* tetragonal BaSrTi2O6 (I4mm): DFT (PBE) unit-cell edge length a 5.612 Å, length of lattice vector c 8.197 Å, mass per unit volume 5.360 g/cm3, mean distance to the closest neighbouring atom 2.081 Å
* trigonal TaVCrC (P-3m1), at 6 GPa: DFT-LDA unit-cell edge length a 2.919 Å, length of lattice vector c 12.46 Å, mass per unit volume 10.69 g/cm3, mean distance to the closest neighbouring atom 2.177 Å, minimum first-shell distance around Ta 2.144 Å, longest Ta bond length in the first coordination shell 2.144 Å
* trigonal NbW3CrN5 (P3m1): DFT (PBE) unit-cell edge length a 2.868 Å, length of lattice vector c 14.12 Å, mass per unit volume 12.65 g/cm3, mean distance to the closest neighbouring atom 2.157 Å
* Li2SnN2 (P-3m1): DFT (PBEsol) unit-cell edge length a 3.257 Å, length of lattice vector c 5.441 Å, mass per unit volume 5.335 g/cm3, mean distance to the closest neighbouring atom 2.093 Å, minimum first-shell distance around N 2.054 Å, longest N bond length in the first coordination shell 2.249 Å
* orthorhombic ordered Ge0.25Si0.75C (Pmm2), -2% biaxial strain in the (001) plane: r2SCAN+rVV10 unit-cell edge length a 2.550 Å, length of lattice vector b 2.796 Å, length of lattice vector c 12.23 Å, mass per unit volume 3.904 g/cm3, mean distance to the closest neighbouring atom 1.855 Å, minimum first-shell distance around C 1.534 Å
* rhombohedral ordered In0.4Ga0.6As (R3m): DFT (PBEsol) unit-cell edge length a 4.125 Å, length of lattice vector c 50.67 Å, mass per unit volume 5.426 g/cm3, mean distance to the closest neighbouring atom 2.486 Å, minimum first-shell distance around In 2.579 Å, longest In bond length in the first coordination shell 2.632 Å
* rhombohedral ScGaO3 (R3c), -1% uniaxial strain along [0001]: DFT (PBEsol) unit-cell edge length a 5.186 Å, length of lattice vector c 13.60 Å, mass per unit volume 5.116 g/cm3, mean distance to the closest neighbouring atom 1.959 Å, minimum first-shell distance around Ga 1.934 Å, longest Ga bond length in the first coordination shell 2.099 Å
* monoclinic ordered Ga2S1.5Te1.5 (C2/m), at 3 GPa: r2SCAN+D3(BJ) unit-cell edge length a 18.37 Å, length of lattice vector b 3.644 Å, length of lattice vector c 6.667 Å, mass per unit volume 5.720 g/cm3, mean distance to the closest neighbouring atom 2.452 Å, average of the 6 shortest interatomic distances from the Ga site 2.681 Å
* monoclinic Ta2O4Se (C2/m), at 6 GPa: DFT (PBEsol) unit-cell edge length a 8.674 Å, length of lattice vector b 7.368 Å, length of lattice vector c 5.635 Å, mass per unit volume 5.939 g/cm3, mean distance to the closest neighbouring atom 1.960 Å, average of the 2 shortest interatomic distances from the Se site 2.487 Å
* TaSbO5 (Cmcm): DFT (PBE) unit-cell edge length a 7.527 Å, length of lattice vector b 9.312 Å, length of lattice vector c 7.515 Å, mass per unit volume 4.826 g/cm3, mean distance to the closest neighbouring atom 1.909 Å, minimum first-shell distance around Sb 1.898 Å
* trigonal La2Au2GeIn (P3m1), +1% uniaxial strain along [1-100]: r2SCAN meta-GGA unit-cell edge length a 4.668 Å, length of lattice vector c 8.106 Å, mass per unit volume 9.400 g/cm3, mean distance to the closest neighbouring atom 2.872 Å, minimum first-shell distance around Au 2.724 Å, longest Au bond length in the first coordination shell 2.755 Å
* monoclinic InGa7Se4S4 (Cm), +1% uniaxial strain along [010]: PBE+D3(BJ) unit-cell edge length a 32.30 Å, length of lattice vector b 3.744 Å, length of lattice vector c 6.413 Å, mass per unit volume 4.574 g/cm3, mean distance to the closest neighbouring atom 2.410 Å, minimum first-shell distance around Se 2.443 Å